(2×1)-reconstructed Si(100) carrying one Cl on every dimer atom, etch step Cl(g) → Cl (on its neighbour Si), with the surface's Ge-Si (the named bond) parted (the first reaction of Cl• near the Ge-Si dimer bond of (*Si)2(*SiCl)GeCl; Ge in place of the reacting Si atom), A = 1.18 nm² per surface cell
functional: r²SCAN+rVV10
remark: without the halogen atom's spin-orbit coupling
ZPVE correction to the adsorption energy before reaction: 0.01 eV